DFT results

According to r2SCAN+rVV10, the etch step (*Ge)(*GeH)(*Si)Si(OH) + H2O(g) → (*Ge)(*GeH)Si(OH)2 + *SiH (H2O breaking the Si-Si back bond) on (2×1) Si$_{0.5}$Ge$_{0.5}$(100) with one hydrogen atom chemisorbed on each atom of the surface dimers (at the Si that starts bonded to O at 1.66, Si at 2.36, Ge at 2.40 and Ge at 2.47 Å, whose 2.36 Å bond breaks, 1.22 nm² cell) (remark: its k-points omit Γ, so the gap may be too wide; one random arrangement of the alloy) has a HOMO level of the slab before the etch step (E$_{vac}$ = 0) of -4.92 eV and a vacuum-referenced lowest unoccupied eigenvalue of the slab prior to the step of -3.29 eV.
At the RPBE//rev-vdW-DF2 level, the reaction Mo(CH3NCH2)(N(CH3)2)* → Mo(N(CH3)2)* + CH3NCH2* on Si-terminated hexagonal MoSi2(10-11) (remark: this method puts whole depositions too far uphill) shows a reaction energy with each species adsorbed separately of -0.31 eV.
According to hybrid DFT (HSE06), interstitial H near the interface of amorphous HfO2 on amorphous In2O3 (0.5 Å into the amorphous HfO2 from interface 2, bonded to 1 O at charge +1, bonded to 2 In at charge -1) (remark: one site in one model; a metastable level; its depth differs with its charge; this method missed its lab check) has a 0/-1 CTL referenced to the VBM of amorphous In$_{2}$O$_{3}$ of 1.45 eV, an energy from the 0/-1 transition level up to the amorphous In$_{2}$O$_{3}$ CBM of 0.59 eV, a 0/-1 CTL referenced to the VBM of amorphous HfO$_{2}$ of 1.45 eV and an energy from the 0/-1 transition level up to the amorphous HfO$_{2}$ CBM of 4.10 eV.
According to LC-ωPBE-D3(BJ)/SMD//B3LYP-D4, the aqueous oxidation of the Si-H bond of Si-H at a corner of a ten-atom cage cut from silicon and capped with H, as on a (111) face (a cluster model of silicon) by HO2⁻ (3 further explicit waters, etchant at 1 mol/L, multistep oxidation) (remark: this method missed its lab check; the change with temperature is unreliable) has a common logarithm of the transition-state theory (TST) rate per bond per second in 1 molar etchant at 80 °C of -5.4.
According to DFT-PBEsol, sulfur at a Σ7 (321)[$\bar{1}$11] symmetrical tilt grain boundary in face-centered cubic iridium (1.21 solute atoms per nm²) (remark: the same calculation in r2SCAN missed its lab check) has a segregation energy at the most stable site, relative to the most stable site in bulk Ir (negative = bound) of -2.03 eV.
According to DFT (r2SCAN), an O atom (bonded to 1 In and 2 Ga; 3.68 Å from the defect) at interstitial H (charge +1; as a hydroxyl; nearest metals Ga at 2.3 Å, Zn at 2.4 Å, Ga at 2.5 Å, Zn at 2.7 Å and Ga at 2.9 Å) in a-In–Ga–Zn–O with cation ratio In:Ga:Zn = 1:2:1 (remark: not checked against measurements; a learned potential made the glass; without the cell's charged background, about 0.2 eV higher per unit of positive charge; with the core hole its sign may differ) has an O 1s BE shift (initial state only) vs. mean O BE of the defect-free film of -0.40 eV and an O 1s binding energy shift in the initial-state approximation, relative to the same atom without the defect of -0.20 eV.
According to PBEsol on r2SCAN geometries, an extra La atom in organosilicate glass (SiCOH) with CH$_{2}$ as a quarter of its bridges (charge +3, Fermi level at mid-gap, mean over cells' lowest sites) (remark: not checked against measurements; the glass is a bond-switching model) has an E$_{sol}$ (ref. bulk La) of 2.09 eV and an E$_{sol}$ vs. isolated La atom of -2.65 eV.
At the PBE0-D3(BJ) level, the gas-phase reaction Zn(CF3)Cl → Zn(CF3) + Cl shows a Zn-Cl bond distance to the departing ligand in the reactant complex of 2.070 Å, a Wiberg-Mayer bond order to the leaving group (total) of 0.46, a relaxed force constant of the bond that breaks of 266 N/m, an atoms-in-molecules (AIM) charge on the leaving ligand in the reactant of -0.57 e and an electronic dissociation energy with fragments kept at their geometries in the reactant of 443 kJ mol⁻¹.
At the HISS level, V_O near the a-Al$_{2}$O$_{3}$/a-In$_{3}$GaZn$_{2}$O$_{8}$ interface (4.2 Å into the amorphous Al2O3 from interface 2, at a site bonded to 3 Al) (remark: one site in one model; one charge is only metastable; the same calculation in HSE06 missed its lab check) shows a +1/0 CTL referenced to the VBM of amorphous In$_{3}$GaZn$_{2}$O$_{8}$ of 3.90 eV.
At the scalar-relativistic r2SCAN level, a neutral Ag atom interacting with a neutral Ta atom in vacuum (lowest electronic state found, classical scattering by the repulsive part of the potential, by centre-of-mass energy) (remark: not checked against measurements) shows a diffusion cross section at 100 eV of 5.06 Å², a diffusion cross section at 300 eV of 3.33 Å², a diffusion cross section at 1000 eV of 1.97 Å² and a diffusion cross section at 3000 eV of 1.12 Å².
According to RPBE on rescaled r2SCAN geometries, cleavage on the (111) plane of RuAl (Pm-3m) (with a stepped cut in a cell of 4.22 × 7.30 Å) (remark: not checked against measurements) has a relaxed W$_{sep}$ (two-surface total, lowest-energy r2SCAN geometry found) of 4.95 J/m².
At the RPBE//r2SCAN+rVV10 level, the reaction O-H* + HfCl4 → O-HfCl3* + HCl (first ligand exchange) on GaAs(110) with Ga-OH and As-H surface groups, one on each top Ga and As atom (1.35 nm² cell) (remark: not checked against measurements) shows a ΔE$_{ads}$ before reaction (negative if bound) of -0.20 eV, a net reaction energy including product desorption, from separated reactants to separated products of -0.02 eV, an E(adsorbed products) − E(separated reactants), before desorption of 0.27 eV and an E$_{des}$ (product) of -0.29 eV.
At the RPBE//r2SCAN+rVV10 level, the reaction O-H* + ZrCp(NMe2)3 → O-Zr(C5H5)(NMe2)2* + HNMe2 (first ligand exchange) on hydroxylated monoclinic ZrO2(001), with 7.5 bridging OH per nm² (1.07 nm² cell) (remark: r2SCAN+rVV10 missed its lab check on barriers; includes a rearrangement after desorption) shows an overall barrier height, largest energy difference between any state and a later, higher one, counting desorption of 2.31 eV.
According to DFT (r2SCAN), an O atom (bonded to 2 In, 1 Ga and 1 Zn; 3.15 Å from the defect) at an O vacancy (charge +2; the missing O was bonded to 2 In and 2 Zn; nearest metals In at 2.0 Å, Zn at 2.4 Å, In at 2.7 Å, Zn at 2.8 Å and In at 3.4 Å) in amorphous In-Ga-Zn oxide (In:Ga:Zn = 4:1:1) (remark: not checked against measurements; a learned potential made the glass; includes a lasting rearrangement of the glass; without the cell's charged background, about 0.2 eV higher per unit of positive charge; with the core hole its sign may differ) has an O 1s BE shift (initial state only) vs. mean O BE of the defect-free film of 0.33 eV and an O 1s binding energy shift in the initial-state approximation, relative to the same atom without the defect of 0.20 eV.
At the DFT (r2SCAN) level, an O atom (bonded to 2 In and 1 Ga; 3.38 Å from the defect) at interstitial H (charge -1; as a hydroxyl; nearest metals In at 2.5 Å, In at 2.8 Å, In at 2.8 Å, Ga at 2.8 Å and Zn at 2.9 Å) in a-In–Ga–Zn–O with cation ratio In:Ga:Zn = 10:1:1 (remark: not checked against measurements; a learned potential made the glass; it may ionize in a larger cell; metals trap two of the electrons, and in HSE06 such forms are almost never as stable as charge +1; includes a lasting rearrangement of the glass; without the cell's charged background, about 0.2 eV higher per unit of positive charge; with the core hole its sign may differ) shows an O 1s BE shift (initial state only) vs. mean O BE of the defect-free film of -0.65 eV and an O 1s binding energy shift in the initial-state approximation, relative to the same atom without the defect of -0.36 eV.
According to PBEsol on r2SCAN geometries, the intrinsic stacking fault (ISF) on (111) in cubic indium monophosphide (F$\bar{4}$3m) (with 10×10²⁰ free holes per cm³) (remark: not checked against measurements) has a fault energy per unit area of 19.5 mJ/m².
According to ωB97X-D3(BJ), gaseous Li(dmae)⁺ (doublet, cation of: (2-dimethylaminoethoxo)lithium) has a zero point energy (ZPE) of 3.928 eV.
At the DFT (r2SCAN) level, bismuth replacing platinum at the intrinsic stacking fault on the (111) plane in cubic platinum (Fm$\bar{3}$m) (remark: this method missed its lab check) shows a Δγ per 1% of sites (dilute random solution estimate) of -16.3 mJ/m².
At the r2SCAN-D4//ωB97X-D3(BJ) level, the gas-phase dissociation BiPh → Bi + Ph (remark: not checked against measurements) shows a bond cleavage energy at 0 K of 2.14 eV.
At the binary-encounter-Bethe (BEB) theory on Hartree-Fock orbitals with an ωB97M-V threshold level, gaseous MgCp2 (name: bis(cyclopentadienyl)magnesium) (remark: not checked against measurements) shows a Maxwellian electron-impact ionization rate coefficient at T$_{e}$ = 2 eV of 1.3e-15 m³/s, a Maxwellian electron-impact ionization rate coefficient at T$_{e}$ = 3 eV of 7.9e-15 m³/s, a Maxwellian electron-impact ionization rate coefficient at T$_{e}$ = 5 eV of 4.1e-14 m³/s and a Maxwellian electron-impact ionization rate coefficient at T$_{e}$ = 10 eV of 1.8e-13 m³/s.
According to DFT-PBEsol, Au3Cd5 (I4/mcm) (r2SCAN structure) has an a-axis ρ₀λ figure of merit in the constant-mean-free-path approximation of 23.5 ×10⁻¹⁶ Ω m², a (ρ₀λ)_c, constant mean free path of 20.9 ×10⁻¹⁶ Ω m² and a constant-mean-free-path ρλ (harmonic mean over the three principal axes) of 22.5 ×10⁻¹⁶ Ω m².
According to harmonic transition-state theory on optB88-vdW//rev-vdW-DF2, the reaction Al(C2H5)I2* → Al(C2H5)I* + I* on Al-terminated γ-TiAl(110) (remark: the same calculation in rev-vdW-DF2 missed its lab check on barriers) has a log10 of the forward rate constant in s⁻¹ at 200 °C of 11.9, a log10 of the forward rate constant in s⁻¹ at 300 °C of 11.9, a log10 of the forward rate constant in s⁻¹ at 400 °C of 12.0, a log10(k$_{rev}$/s⁻¹) at 300 °C, per site at unit coverages of 11.6 and a log10 of the probability of reaction per surface impingement from the gas at 300 °C of 0.0.
According to r2SCAN + a Boltzmann size-effect model, orthorhombic Pd$_{2}$Nb (Immm) ((101) top surface, current in that plane and perpendicular to [010], single crystal with fully diffuse surfaces) (remark: not checked against measurements; its bulk resistivity comes from a calculation that missed its lab check) has a square-wire resistivity at 295 K and 5 nm linewidth of 53.8 μΩ·cm, a square-wire resistivity at 295 K and 10 nm linewidth of 36.3 μΩ·cm and a square-wire resistivity at 295 K and 20 nm linewidth of 27.5 μΩ·cm.
According to LAK on r2SCAN geometries, an O atom (bonded to 2 In and 2 Zn; 3.95 Å from the defect) at interstitial H (charge -1; as a hydroxyl; nearest metals In at 2.3 Å, Zn at 2.5 Å, In at 2.6 Å, Zn at 2.8 Å and In at 2.9 Å) in a-In–Ga–Zn–O with cation ratio In:Ga:Zn = 4:2:3 (remark: such values missed their lab check; a learned potential made the glass; metals trap two of the electrons, and in HSE06 such forms are almost never as stable as charge +1; includes a lasting rearrangement of the glass; the sign means little, as η is near 1) has a NQCC C_Q for ¹⁷O of -1.62 MHz.